Compound & Space group & System & Theory & Result & experiment \\
\hline
Cu7Al & R-3m & (11-20) surface, 5.2 Å film & DFT-HSE06 & density of states within about 0.2 eV of the Fermi energy 0.264 states/eV per atom & - \\
orthorhombic HfZrIn$_2$N$_4$ & Imma & - & DFT-r2SCAN & average distance between Zr and its 6 nearest neighbours 2.320 angstrom & - \\
rhombohedral LaIrNi$_2$ & R3m & - & DFT-PBEsol & elastic constant C$_{13}$ 47.35 GPa; elastic constant C$_{33}$ 185.8 GPa; elastic constant C$_{44}$ 9.50 GPa; Poisson's ratio (Voigt–Reuss–Hill average) 0.349 & - \\
hexagonal Mg$_2$NiAl$_3$ & P6$_3$/mmc & substitutional calcium on the magnesium site, 8.33% Ca doping & DFT-HSE06 & density of states within about 0.4 eV of the Fermi energy 0.249 states/eV per atom & - \\
monoclinic CoSe$_2$ & C2/m & - & HSE03 & calculated bandgap energy 0.0 eV & CoSe2 (phase not stated): band gap 0 eV (a metal, no gap) \\
WMo2Ru5 & Fmm2 & neutral B interstitial, 32-atom cell & DFT-r2SCAN & max. displacement of host atoms 0.140 angstrom & - \\
tetragonal ScAl$_2$Si & P4/mmm & substitutional tin on the aluminum site, 1 of 16 replaced & DFT-r2SCAN & a-axis length 3.945 angstrom; c 4.333 angstrom; average distance from the impurity site to the 12 nearest atoms 3.007 angstrom; relative change in volume per atom 2.179 % & - \\
tetragonal NbWGeSi$_3$ & P4mm & - & MS-PBEl & density of states within about 0.4 eV of the Fermi energy 0.247 states/eV per atom & - \\
monoclinic Cd$_4$ZnSeTe$_4$ & Cm & - & DFT-PBEsol & directionally averaged hole effective mass (harmonic mean) 0.147 m_0; modulus of rigidity (Hill average) 15.92 GPa; Young's modulus (Voigt–Reuss–Hill average) 42.68 GPa; Poisson's ratio (Voigt–Reuss–Hill average) 0.341; v$_L$ (polycrystal) 3.364 km/s & - \\
Sr6MgAg & I4/mmm & (100) surface, 11.4 Å film & DFT-PBEsol & WF 2.7 eV & - \\
InAl3As2Sb2 & R3m & - & DFT-r2SCAN & E$_f$ -0.4 eV atom⁻¹ & - \\
tetragonal RhCo$_2$Pt & I-4m2 & (100) surface, 7.4 Å thin film & r²SCAN+rVV10 & net magnetic moment μ 1.4 μB/atom & - \\
trigonal Hf$_4$VS$_9$Te & P3m1 & neutral sulfur monovacancy (site 2 of 9), 45 atoms/cell & rVV10 & density of states within about 0.4 eV of the Fermi energy 0.405 states/eV per atom; spin polarization P close to the Fermi level 32.52 %; total spin magnetic moment of the cell 3.487 μ_B; maximum site-projected spin moment 1.247 μ_B & - \\
SrTa4O11 & P6322 & - & MACE-MPA-0 (machine-learned potential) & E$_f$ -3.1 eV atom⁻¹ & - \\
trigonal La$_3$Te$_2$S & P-3m1 & (10-10) surface, 11.2 Å thin film & DFT-PBEsol & density of states within about 0.2 eV of the Fermi energy 0.883 states/eV per atom & - \\
Mn2Fe4Ga2C & P4/mmm & Pb substituting for Ga, 25% Pb & r²SCAN+SOC & density of states within about 0.4 eV of the Fermi energy 0.561 states/eV per atom; total spin magnetic moment of the cell 33.74 μ_B; maximum site-projected spin moment 3.336 μ_B; largest orbital moment magnitude on any atom 0.063 μ_B & - \\